HfMoTi2S8 (P3m1, trigonal) / DFT (r2SCAN) / calculated energy band gap: 0.0 eV